Simulation summary

We ran optB88-vdW on TiMoCu2 (P4mm) and found that its enthalpy of formation is 0.09 eV atom⁻¹.

We ran DFT-PBEsol on HfTa3C4 (P4/mmm) (on the lattice of HfZr3C4) and found that its density of states within about 0.2 eV of the Fermi energy is 0.345 states/eV per atom.

We ran GW (G0W0 from PBE) on AlBP2 (P3m1) (+1% biaxial strain in the (11-20) plane) and found that its calculated E_gap is 1.00 eV.

When the titanium tungsten carbide TiWC (P3m1, no. 156) is calculated with DFT-r2SCAN, the bulk modulus B is 258 GPa.